Computed values

harmonic transition-state theory on optB88-vdW//rev-vdW-DF2 predicts that bond scission in Mo(NH3)Br4* to give MoBr4* and NH3* on a β-Mo2N(001) slab terminated by Mo and N atoms (remark: the same calculation in rev-vdW-DF2 missed its lab check on barriers; the program warned about an electronic state; no saddle was found on the path) has a log10 of the backward rate constant in s⁻¹ (300 °C, per site at unit coverages) of 1.7.
harmonic transition-state theory on RPBE//rev-vdW-DF2 predicts that the loss of one H atom from adsorbed CH3OH to the Mo(110) surface, leaving CH3O* and H*, at a bromine precoverage of 6.2 atoms per nm² (1.12 nm² cell) has a log10 of the forward rate constant in s⁻¹ (200 °C) of 9.6, a log10 of the forward rate constant in s⁻¹ (300 °C) of 10.3, a log10 of the forward rate constant in s⁻¹ (400 °C) of 10.8 and a log10 of the backward rate constant in s⁻¹ (300 °C, per site at unit coverages) of 0.4.
HSE06 ΔSCF on r2SCAN+rVV10 geometries gives a surface Al atom (bonded to 5 O, and to O of the adsorbate; 1.9 Å below the adsorbate-free surface's top heavy atom) beside intact adsorbed MeSO3H on Al2O3 (amorphous, 7.2 surface OH per nm²) (coverage 0.90 per nm²) (remark: its lab check passed, but had no case like this; one small patch, and a learned potential made the glass; the surface is metastable, as it has a lower form; its calibration, in a metal, may not carry over; at best metastable, as a reacted form is lower) a core-level Al 2p3/2 binding energy (from the vacuum level of the adsorbate-free surface, calibrated to one measured line) of 80.09 eV.
ωB97M-V/SMD//B3LYP-D4 gives Si–H cleavage of SiF3-H by F⁻ (in water) (3 further explicit waters, etchant at 1 mol/L, associative path) (remark: this method missed its lab check; no saddle was found, so a constrained structure stands in for it) an electronic energy of the first transition state relative to the separated reactants (Si-F forms) of -20.3 kJ/mol.
PBEsol predicts that a substitutional Mn atom in Nb (niobium) (Im-3m) (remark: this method missed its lab check) has a relaxation volume of -7.4 Å³.
r2SCAN+rVV10 on rev-vdW-DF2 geometries predicts that one silver atom on an unsupported 1H-phase TaS2 monolayer with one sulfur vacancy on the upper side (remark: not checked against measurements; from below, a trap on the path costs more to leave; noisy, as this method makes the sheet falsely magnetic) has a barrier to pass through the sheet from where it lands (from above) of 3.84 eV and a barrier to pass through the sheet from where it lands (from below) of 2.93 eV.
optB88-vdW//rev-vdW-DF2 predicts that a CH3C surface species on C54-TiSi2(131) with Si and Ti in the outermost layer (axis lengths a < b < c) (remark: the same calculation in rev-vdW-DF2 missed its lab check) has a formation energy (against CH4(g) and H2(g)) of 1.30 eV.
transition-state theory on ωB97M-V//PBE0-D3(BJ) with Lindemann falloff predicts that the gas-phase reaction AlCpI2 → AlCp + I2 (remark: this method missed its lab check on main-group rates; the saddle lies below the separated products; the program warned about an electronic state; a bond opens before this saddle, over an unknown barrier) has a log10 of an upper bound on the rate constant in s⁻¹ (300 °C, in 100 Pa of N2) of -13.6.
scalar-relativistic r2SCAN predicts that the isolated neutral Ba–Bi diatomic system (lowest electronic state found, the interaction energy over the bare nuclei's repulsion) (remark: not checked against measurements) has a screening function (0.9 Å apart) of 0.00841, a screening function (1 Å apart) of 0.00602 and a screening function (1.1 Å apart) of 0.00437.
r2SCAN+rVV10 predicts that a top Hf atom (originally bonded to 5 F and 1 O) carrying 4 H (the surface has 4 F fewer) on amorphous HfO2 (6.7 F nm⁻²) (1.19 nm² cell) (remark: one patch of a glass that a learned potential made; the surface is metastable, as it has a lower form) has a Bader charge of the Hf atom of 2.39 e, a total Bader charge of the ligands of -2.21 e, an outward displacement of the Hf atom of 0.29 Å, a length of the Hf atom's shortest bond to the surface of 1.94 Å and a number of the Hf atom's remaining bonds to the surface of 2.
r2SCAN+rVV10//rev-vdW-DF2 predicts that RhCl3 adsorbed on Rh(211) (remark: the same calculation in rev-vdW-DF2 missed its lab check on binding energies; some starts fell apart, so it may be short-lived; the slab's lower magnetic state isn't used) has a harmonic free energy of adsorption at 10 Pa (200 °C) of -5.27 eV, a harmonic free energy of adsorption at 10 Pa (300 °C) of -4.98 eV and a harmonic free energy of adsorption at 10 Pa (400 °C) of -4.70 eV.
transition-state theory on HSE06-D3(BJ)//r2SCAN+rVV10 predicts that (tert-butyl)phosphine adsorbed on Si(100)-(2×1):H with one H per dimer atom (1.18 nm² cell, gas at 10 Pa) (remark: not checked against measurements) has a log10 of the equilibrium fractional coverage by the intact molecule, ignoring reactions (250 °C) of -8.5.